First-principles data

According to PW91, MoMn [Cmmm] (-0.5% uniaxial strain along [100]) has a density of states within about 0.2 eV of the Fermi energy of 0.992 states/eV per atom, an avg. Fermi velocity v_F of 4.317 10⁵ m/s, a DOS spin polarization near E_F of 38.39 % and a highest spin moment of any atom of 1.529 μ_B.